At the r2SCAN level, Na on Ga's site in GaAl7N8 in Cm (an ordered alloy) shows a shortest Na–N bond length, q = -1 of 2.15 Å, a sodium displacement from the lattice site in the -1 charge state of 0.05 Å, a shortest Na–N bond length, q = -2 of 2.16 Å and a sodium displacement from the lattice site in the -2 charge state of 0.02 Å.
According to DD-RSH-CAM, Na on the B site (NaB) in hexagonal boron nitride has a shortest Na–N bond length, q = -2 of 2.13 Å and a sodium displacement from the lattice site in the -2 charge state of 0.94 Å.
At the HSE06 level, Na on the Si site (NaSi) in alpha-silicon nitride (on the 6c site with 4 N neighbours at a mean 1.74 Å) (remark: this charge state isn't settled) shows a shortest Na–N bond length, q = +3 of 2.33 Å, a sodium displacement from the lattice site in the +3 charge state of 2.79 Å, a shortest Na–N bond length, q = 0 of 2.28 Å, a sodium displacement from the lattice site in the 0 charge state of 2.14 Å, a shortest Na–N bond length, q = -1 of 2.25 Å and a sodium displacement from the lattice site in the -1 charge state of 1.96 Å.